Simulation summary

| compound | space group | system | theory | remark | result |
|---|---|---|---|---|---|
| Al2O3/Si(001) | - | O atom (bonded to 1 Si at 1.61 Å and 1 Al at 1.74 Å with an angle of 168°; 3.3 Å from the defect's centre; 1.2 Å into the amorphous Al2O3 from the interface) at a Si dangling bond (backed by three Si) (charge 0; spin moment 1 μB; 0.6 Å into the Si from the interface) in a stack | r²SCAN ΔSCF on HSE06 geometries | atoms' shifts narrowly missed their lab check; one small model of the interface; the mean of any spin-split line | O 1s BE shift vs. the same atom without the defect -0.03 eV |
| amorphous HfO2 on amorphous InGaZnO4 | - | O atom (bonded to 3 In at 2.08 to 2.29 Å; 2.6 Å from the defect's centre; 4.2 Å into the amorphous InGaZnO4 from the interface) at an O vacancy (charge 0; 5.2 Å into the amorphous InGaZnO4 from the interface) in a stack | PBEsol ΔSCF on HSE06 geometries | atoms' shifts narrowly missed their lab check; one small model of the interface | O 1s chemical shift from the average binding energy in the bulk-like region of the amorphous InGaZnO4 in the absence of the defect -0.64 eV; initial-state contribution to the O 1s core-level shift relative to the mean line position inside defect-free amorphous InGaZnO4 -0.22 eV; screening contribution to the O 1s binding-energy shift with respect to the average inside the a-InGaZnO4 without the defect -0.42 eV |
| amorphous-phase In2O3 | - | O atom (neighbours In at 2.09 Å (which has 5 O), In at 2.18 Å (5 O), In at 2.29 Å (5 O), In at 2.45 Å (7 O); 2.47 Å from the defect) at an O vacancy holding one H (charge +1; as H on metal; the missing O was bonded to 3 In; nearest metals In at 1.6 Å, In at 2.2 Å, In at 2.4 Å, In at 3.1 Å and In at 3.8 Å) | HSE06 ΔSCF on r²SCAN geometries | not checked against measurements; a learned potential made the glass; includes a lasting rearrangement of the glass; without the cell's charged background, about 0.2 eV higher per unit of positive charge | O 1s BE shift vs. mean O BE of the defect-free film 0.01 eV |
| InGaZnO4 | P2/m | Al on Zn's site next to interstitial F, Ga and Zn ordered in rows, charge 0, atom: O with 1 Al at 1.79 Å, 1 Ga at 1.79 Å, 1 Zn at 2.10 Å and 1 F at 2.30 Å, 1.8 Å from the defect | r²SCAN ΔSCF | such values missed their lab check | O 1s binding energy shift with respect to the corresponding site in the pristine bulk -1.10 eV; ΔEB(O 1s) relative to the perfect-crystal O site average -0.83 eV; initial-state term of ΔEB(O 1s) (defective minus perfect crystal, same site) -1.41 eV; ΔEB(O 1s) due to final-state effects (vs. the same site in the pristine host) 0.31 eV |
| Si(001)–SiO2 interface model 2 | - | O atom (bonded to 2 Si at 1.59 to 1.77 Å with an angle of 157°; 3.6 Å from the defect's centre; 1.9 Å into the amorphous SiO2 from the interface) at an O dangling bond (backed by one Si) (charge -1; 2.6 Å into the amorphous SiO2 from the interface) in a stack | HSE06 ΔSCF | atoms' shifts narrowly missed their lab check; one small model of the interface | O 1s BE shift vs. the same atom without the defect -2.17 eV |
| wurtzite AlN | - | O_{N} center, charge -1, atom: O with 3 Al at 1.74 to 1.83 Å, part of the defect | HSE06 ΔSCF on r²SCAN geometries | such values missed their lab check | O 1s BE shift referenced to the oxygen-on-nitrogen defect with charge +1 -3.46 eV |
| α-quartz SiO2 | P3221 | vacancy of O next to interstitial H, charge -1, atom: O with 2 Si at 1.59 to 1.77 Å, 2.4 Å from the defect | r²SCAN ΔSCF | such values missed their lab check | O 1s BE shift vs. pristine crystal -2.48 eV; O 1s BE shift due to initial-state effects, relative to the perfect lattice -2.06 eV; final-state term of the O 1s CLS (referenced to the defect-free bulk) -0.42 eV |
| amorphous Al2O3 on an amorphous InGaZn4O7 substrate | - | O atom (bonded to 1 Si at 1.65 Å, 1 Ga at 1.90 Å and 1 Zn at 2.17 Å; bonded to the added Si; 3.9 Å into the amorphous InGaZn4O7 from the interface) at Si on Zn's site with added H (charge +1; 2.6 Å into the amorphous InGaZn4O7 from the interface) in a stack | r²SCAN ΔSCF on HSE06 geometries | atoms' shifts narrowly missed their lab check; one small model of the interface; includes a wider rearrangement of the stack | O 1s BE shift vs. the same atom without the defect 2.06 eV |
| amorphous SiO2 on amorphous InGaZnO4 | - | mean line of the regular O atoms inside the amorphous SiO2 in a stack | PBEsol ΔSCF on HSE06 geometries | one small model of the interface; includes this model's interface dipole | O 1s core-level shift with respect to the mean binding energy in the a-InGaZnO4 interior 1.53 eV |
| amorphous Ga-Zn-O with Ga:Zn = 5:1 | - | O atom (neighbours Ga at 1.82 Å (which has 4 O), Ga at 1.83 Å (4 O), Zn at 2.11 Å (5 O); 2.65 Å from the defect) at an O vacancy (charge +2; the missing O was bonded to 3 Ga; nearest metals Ga at 2.3 Å, Ga at 2.3 Å, Ga at 2.6 Å, Ga at 2.8 Å and Ga at 3.5 Å) | HSE06 ΔSCF on r²SCAN geometries | not checked against measurements; a learned potential made the glass; without the cell's charged background, about 0.2 eV higher per unit of positive charge | O 1s BE shift vs. mean O BE of the defect-free film -0.24 eV |
| a-InGaZnO (In:Ga:Zn = 1:1:4) | - | O atom (neighbours Ga at 1.81 Å (which has 4 O), Zn at 1.94 Å (4 O), Ga at 1.98 Å (4 O); 2.94 Å from the defect) at an O vacancy (charge 0; the missing O was bonded to 1 In, 1 Ga and 2 Zn; nearest metals Ga at 1.6 Å, Zn at 1.7 Å, In at 2.4 Å, Zn at 2.6 Å and Zn at 3.3 Å) | r²SCAN ΔSCF | not checked against measurements; a learned potential made the glass | O 1s BE shift vs. mean O BE of the defect-free film -0.33 eV |
| amorphous-phase Ga2O3 | - | O atom (neighbours Ga at 1.85 Å (which has 4 O), Ga at 1.90 Å (5 O), Ga at 1.99 Å (4 O); H at 2.21 Å; 2.22 Å from the defect) at interstitial H (charge -1; as H on metal; nearest metals Ga at 1.6 Å, Ga at 1.7 Å, Ga at 2.5 Å, Ga at 2.6 Å and Ga at 3.2 Å) | HSE06 ΔSCF on r²SCAN geometries | not checked against measurements; a learned potential made the glass; usually not the lowest form at this charge; without the cell's charged background, about 0.2 eV higher per unit of positive charge | O 1s BE shift vs. mean O BE of the defect-free film -0.30 eV |
| amorphous Ga-Zn-O with Ga:Zn = 1:5 | - | O atom (neighbours Zn at 1.92 Å (which has 4 O), Zn at 1.95 Å (4 O), Zn at 1.96 Å (4 O), Zn at 2.10 Å (3 O); 2.55 Å from the defect) at interstitial H (charge -1; as H on metal; nearest metals Zn at 1.7 Å, Zn at 2.0 Å, Zn at 2.2 Å, Zn at 3.0 Å and Ga at 3.2 Å) | r²SCAN ΔSCF | not checked against measurements; a learned potential made the glass; usually not the lowest form at this charge; without the cell's charged background, about 0.2 eV higher per unit of positive charge | O 1s BE shift vs. mean O BE of the defect-free film -0.50 eV |
| amorphous HfO2 on an amorphous SiO2 substrate | - | O atom (bonded to 1 Si at 1.64 Å and 2 Hf at 2.12 to 2.31 Å; 2.6 Å from the defect's centre; 0.2 Å into the amorphous SiO2 from the interface) at interstitial H (charge -1; 0.5 Å into the amorphous SiO2 from the interface) in a stack | HSE06 ΔSCF | atoms' shifts narrowly missed their lab check; one small model of the interface; includes a wider rearrangement of the stack; includes this model's interface dipole | O 1s chemical shift from the average binding energy in the bulk-like region of the amorphous HfO2 in the absence of the defect 0.70 eV |
| α-Al2O3 | - | (C_{Al}–C_{Al}) defect complex, charge -2, atom: O with 1 C at 1.42 Å and 3 Al at 1.92 to 2.20 Å, 1.4 Å from the defect | PBEsol ΔSCF on r²SCAN geometries | such values missed their lab check | O 1s BE shift vs. pristine crystal 1.05 eV |
| TiN(001)/a-HfO2/TiN(001) (+5.2 O/nm²) | - | O atom (bonded to 3 Hf at 2.13 to 2.18 Å and 1 La at 3.04 Å; bonded to the added La; 4.8 Å into the amorphous HfO2 from the electrode's outer plane) at La on Hf's site (2.9 Å into the amorphous HfO2 from the electrode's outer plane) in a stack | LAK ΔSCF on r²SCAN geometries | atoms' shifts narrowly missed their lab check; one small model of the interface; the stack has a lower, rebuilt form; includes a wider rearrangement of the stack; atoms move off their sites | O 1s BE shift vs. the same atom without the defect 0.65 eV |